{"formula": "Nb3B4(001) (Immm) on an AgAlTe2(101) (I-42d) substrate", "xc": "r2SCAN+rVV10 with HSE06 band edges", "remark": "this method failed a lab check: a barrier's change between two metals on one substrate", "ΦBn [eV]": 1.10, "ΦBp [eV]": 0.857}
{"formula": "Re on ZnSe(001)", "xc": "r2SCAN with HSE06 band edges", "remark": "this method failed a lab check: a barrier's change between two contacts on one III–V crystal; this method failed a lab check: a barrier's change between two nitrides or other such compounds on Si or Ge", "ΦBn [eV]": 1.51, "ΦBp [eV]": 0.778}
{"formula": "MoO2(101) (P42/mnm) on a HfO2(210) (Pca21) substrate", "xc": "r2SCAN+rVV10 with HSE06 band edges", "remark": "this method failed a lab check: a barrier's change between two metals on one substrate", "ΦBn [eV]": 2.32, "ΦBp [eV]": 3.72}
{"formula": "P63/mmc NiSb(0001) on I4/m Ga2Te5(100), fit 2", "xc": "r2SCAN+rVV10 with HSE06 band edges", "remark": "this method failed a lab check: a barrier's change between two metals on one substrate", "ΦBn [eV]": 1.08, "ΦBp [eV]": 0.413}
{"formula": "Ta(110) (Im-3m) on a RbTmS2(10-14) (R-3m) substrate", "xc": "r2SCAN+rVV10 with HSE06 band edges", "remark": "this method failed a lab check: a barrier's change between two metals on one substrate; 4f levels left out", "ΦBn [eV]": 0.0779, "ΦBp [eV]": 3.10}
{"formula": "Sb(0001) on top of CaTiO3(001)", "xc": "r2SCAN+rVV10 with HSE06 band edges", "ΦBn [eV]": 0.822}
{"formula": "NbRh3(110) (Pm-3m) on a La2Zr2O7(110) (Fd-3m) substrate", "xc": "r2SCAN+rVV10 with HSE06 band edges", "remark": "this method failed a lab check: a barrier's change between two metals on one substrate", "ΦBn [eV]": 1.65, "ΦBp [eV]": 3.90}
{"formula": "Im-3m Nb(100) on Pnma Sr3SiO(010)", "xc": "r2SCAN+rVV10 with HSE06 band edges", "remark": "this method failed a lab check: a barrier's change between two metals on one substrate", "ΦBn [eV]": 0.575, "ΦBp [eV]": 0.108}
{"formula": "4H-SiC covered by a-MgSiO3", "xc": "r2SCAN with hybrid band edges", "remark": "a learned potential made the glass; this method failed a lab check: barrier for electrons", "CBO (insulator relative to the semiconductor) [eV]": 1.91}
{"formula": "Pt3Te4(0001) (R-3m) on a BaCu2S2(101) (Pnma) substrate", "xc": "r2SCAN+rVV10 with HSE06 band edges", "remark": "this method failed a lab check: a barrier's change between two metals on one substrate", "ΦBn [eV]": 1.48, "ΦBp [eV]": 0.547}
{"formula": "Ca(100) (Fm-3m) on a Sr3Ti2O7(001) (I4/mmm) substrate", "xc": "r2SCAN+rVV10 with HSE06 band edges", "remark": "this method failed a lab check: a barrier's change between two metals on one substrate", "ΦBn [eV]": 0.0862, "ΦBp [eV]": 3.37}
{"formula": "P-6m2 NbN(10-11) on Ia-3 La2O3(110)", "xc": "r2SCAN+rVV10 with HSE06 band edges", "remark": "this method failed a lab check: a barrier's change between two metals on one substrate", "ΦBn [eV]": 0.599, "ΦBp [eV]": 4.31}
{"formula": "P-3m1 Sb2Te(0001) on P63/m Si3N4(10-10)", "xc": "r2SCAN+rVV10 with HSE06 band edges", "remark": "this method failed a lab check: a barrier's change between two metals on one substrate", "ΦBn [eV]": 3.65, "ΦBp [eV]": 2.15}
{"formula": "TiAl(101) (P4/mmm) on a Zn2SiO4(21-31) (R-3) substrate", "xc": "r2SCAN+rVV10 with HSE06 band edges", "remark": "this method failed a lab check: a barrier's change between two metals on one substrate", "ΦBn [eV]": 0.880, "ΦBp [eV]": 3.97}
{"formula": "Al(111) (Fm-3m) on a HfZrO4(101) (P-1) [baddeleyite (-101)] substrate", "xc": "r2SCAN+rVV10 with HSE06 band edges", "remark": "this method failed a lab check: a barrier's change between two metals on one substrate", "ΦBn [eV]": 1.05, "ΦBp [eV]": 4.32}
{"formula": "Nb(111) (Im-3m) on a RbO(011) (Immm) substrate", "xc": "r2SCAN+rVV10 with HSE06 band edges", "remark": "this method failed a lab check: a barrier's change between two metals on one substrate", "ΦBn [eV]": 2.64, "ΦBp [eV]": 0.861}
{"formula": "Mo3Si deposited on BeTe(110)", "xc": "r2SCAN with HSE06 band edges", "remark": "this method failed a lab check: a barrier's change between two contacts on one III–V crystal; this method failed a lab check: a barrier's change between two nitrides or other such compounds on Si or Ge", "ΦBn [eV]": 1.83, "ΦBp [eV]": 0.577}
{"formula": "Au(111) (Fm-3m) on a BeF2(10-10) (P3121) substrate", "xc": "r2SCAN+rVV10 with HSE06 band edges", "remark": "this method failed a lab check: a barrier's change between two metals on one substrate", "ΦBn [eV]": 4.30, "ΦBp [eV]": 6.77}
{"formula": "MoS2 monolayer on a Ru(10-11) electrode", "xc": "r2SCAN+rVV10 with HSE06 band edges", "remark": "this method failed a lab check: a barrier's change between two contacts, against spectra", "ΦBn [eV]": 0.896, "ΦBp [eV]": 1.18}
{"formula": "Fm-3m NbN(100) on C2/m Lu2Si2O7(110)", "xc": "r2SCAN+rVV10 with HSE06 band edges", "remark": "this method failed a lab check: a barrier's change between two metals on one substrate", "ΦBn [eV]": 1.88, "ΦBp [eV]": 4.84}
{"formula": "Pd2Ge deposited on GaSb(001)", "xc": "r2SCAN with HSE06 band edges", "remark": "this method failed a lab check: a barrier's change between two contacts on one III–V crystal; this method failed a lab check: a barrier's change between two nitrides or other such compounds on Si or Ge", "ΦBn [eV]": 0.412, "ΦBp [eV]": 0.125}
{"formula": "TaB2(0001) (P6/mmm) on a ZrO2(111) (Fm-3m) substrate", "xc": "r2SCAN+rVV10 with HSE06 band edges", "remark": "this method failed a lab check: a barrier's change between two metals on one substrate", "ΦBn [eV]": 0.971, "ΦBp [eV]": 4.02}
{"formula": "Bi on ZnS(001)", "xc": "r2SCAN with HSE06 band edges", "remark": "this method failed a lab check: a barrier's change between two contacts on one III–V crystal; this method failed a lab check: a barrier's change between two nitrides or other such compounds on Si or Ge", "ΦBn [eV]": 1.62, "ΦBp [eV]": 1.73, "measured": "Bi on ZnS: Schottky barrier for electrons 1.14 eV (300 K, n-type, highest reported value)"}
{"formula": "Pd(100) (Fm-3m) on a LaScO3(100) (Pnma) substrate", "xc": "r2SCAN+rVV10 with HSE06 band edges", "remark": "this method failed a lab check: a barrier's change between two metals on one substrate", "ΦBn [eV]": 2.86, "ΦBp [eV]": 2.98}